Calculated properties

When PbZnCl4 in I41/amd is calculated with r2SCAN+rVV10, the electron mass (in the ab plane) is 0.92 m_e and the electron mass (along c) is 2.6 m_e.
When In3Rb2 in #139 is calculated with r²SCAN, the electron mass (in the ab plane) is 0.081 m_e and the electron mass (along c) is 0.76 m_e.
When In2MnCsCl5 in #140 is calculated with r2SCAN+U+rVV10, the electron mass (in the ab plane) is 0.63 m_e and the electron mass (along c) is 1.5 m_e.
When CsFe(SO4)2 in P-3 is calculated with r2SCAN+U, the electron mass (in the ab plane) is 6.1 m_e.
We ran r2SCAN+U on Co3Cr3Sb2O16 in P1 and found that its electron mass (at 17° from a) is 3.7 m_e, its electron mass (at 17° from the normal to the ac plane) is 9.1 m_e and its electron mass (along c) is 43 m_e.
When VAlLiF6 in #163 is calculated with r2SCAN+U, the electron mass (in the ab plane) is 0.61 m_e and the electron mass (along c) is 0.66 m_e.
When Sr14Fe14O39 in P1 is calculated with r2SCAN+U, the electron mass (at 23° from [11−1]) is 3.2 m_e, the electron mass (at 27° from [1−11]) is 5.6 m_e and the electron mass (at 3° from [011]) is 10 m_e.
When Tl2Mn2Cl7 in C2/m is calculated with r2SCAN+U+rVV10, the electron mass (at 7° from a) is 4.7 m_e, the electron mass (at 7° from the normal to the ab plane) is 12 m_e and the electron mass (along b) is 34 m_e.
We ran r²SCAN on AuCa2LiN2 in #136 and found that its electron mass (in the ab plane) is 0.64 m_e and its electron mass (along c) is 5.0 m_e.
When RbNdSiC4N8 in #82 is calculated with r²SCAN, the electron mass (in the ab plane) is 1.3 m_e and the electron mass (along c) is 6.5 m_e.
When HgTl2Cl3F in #71 is calculated with r2SCAN+rVV10, the electron mass (along c) is 0.48 m_e, the electron mass (along b) is 0.58 m_e and the electron mass (along a) is 0.68 m_e.
When SnP4O12 in C2/c is calculated with r²SCAN, the electron mass (at 11° from the normal to the bc plane) is 0.68 m_e, the electron mass (at 11° from c) is 1.0 m_e and the electron mass (along b) is 1.0 m_e.
When ErCeSe3 in #63 is calculated with r2SCAN+rVV10, the electron mass (along a) is 0.35 m_e, the electron mass (along b) is 0.82 m_e and the electron mass (along c) is 0.83 m_e.
We ran r²SCAN on Na2YScS4 in P2/m and found that its electron mass (along b) is 0.62 m_e, its electron mass (along a) is 0.71 m_e and its electron mass (normal to the ab plane) is 1.2 m_e.
When WTa3Ba2O12 in #166 is calculated with r2SCAN+U, the electron mass (in the ab plane) is 3.7 m_e and the electron mass (along c) is 1.5 m_e.
We ran r2SCAN+rVV10 on NbTaAg6S8 in #115 and found that its electron mass (in the ab plane) is 1.7 m_e and its electron mass (along c) is 1.8 m_e.
We ran r2SCAN+rVV10 on InTlF2 in #99 and found that its electron mass (in the ab plane) is 0.23 m_e and its electron mass (along c) is 0.61 m_e.
When CuRb5P2 in #166 is calculated with r2SCAN+rVV10, the electron mass (in the ab plane) is 0.27 m_e and the electron mass (along c) is 0.25 m_e.
When Rb2Fr3IO6 in #12 is calculated with r²SCAN, the electron mass (at 10° from a) is 0.31 m_e, the electron mass (along b) is 0.36 m_e and the electron mass (at 10° from the normal to the ab plane) is 0.38 m_e.
We ran r2SCAN+rVV10 on C3H12B5NO10 in P-1 and found that its electron mass (at 13° from [1−11]) is 0.77 m_e, its electron mass (at 4° from [11−1]) is 0.98 m_e and its electron mass (at 8° from [011]) is 1.2 m_e.
When TmRbS2 in #166 is calculated with r2SCAN+rVV10, the electron mass (in the ab plane) is 0.47 m_e and the electron mass (along c) is 0.64 m_e.
We ran r2SCAN+rVV10 on C12H11ClN4O in #2 and found that its electron mass (at 9° from the normal to the bc plane) is 3.4 m_e and its electron mass (at 6° from b) is 9.8 m_e.
When ULi2Se3 in #65 is calculated with r²SCAN, the electron mass (along a) is 4.9 m_e, the electron mass (along c) is 8.5 m_e and the electron mass (along b) is 42 m_e.
When C12H16Br2MnN8 in #15 is calculated with r2SCAN+rVV10, the electron mass (at 7° from [101]) is 2.4 m_e, the electron mass (along b) is 6.8 m_e and the electron mass (at 6° from [10−1]) is 19 m_e.